monoclinic WMoP3As in Cm, neutral As-on-Mo antisite (As_{Mo}), 36-atom cell by GGA-PBEsol -> mean outward shift of the defect site's first shell of neighbours 0.079 Å, largest shift of a host atom 0.242 Å